Computed values

Formula & Functional & Interface energy per unit area [J/m^2] \\
\hline
Ag3In/Si (110) interface & r2SCAN & 0.87 \\
Pt/GaN (000-1) interface & r2SCAN & -0.03 \\
V2Ga5/AlGaN2 (10-10) interface & r2SCAN & 1.90 \\
TiRu/β-Ga2O3 (010) interface & r2SCAN & -0.92 \\
TaNi3 on α-Ga2O3(11-20) & r2SCAN & 0.62 \\
ErSi on InGaP2(001) & r2SCAN & -1.34 \\
TiNi/SiGe (110) interface & r2SCAN & -0.16 \\
HfAl3 on Ge(001) & r2SCAN & 1.04 \\
Ba/GaAs (110) interface & r2SCAN & -2.13 \\
TaNi3 on 6H-SiC(0001) & r2SCAN & 1.37 \\
TaC/In2AsP (110) interface & r2SCAN & 1.26 \\
Pt2Ga3 on AlSb(001) & r2SCAN & 0.30 \\
HfN/GaN (000-1) interface & r2SCAN & 0.03 \\
Sc3RuC4/InAlAs2 (001) interface & r2SCAN & -0.16 \\
TiSi/Si (100) interface, with interfacial N & r2SCAN & 1.27 \\
TaIr3/3C-SiC (110) interface & r2SCAN & 2.32 \\